Computed values

[r2SCAN] Lu2Fe9Ga in P-6m2, (11-22) surface: surface energy = 1.91 J/m2
[r2SCAN] Sr₂Y₂Se₅ in C2/m: net magnetization = 0.00 μB/atom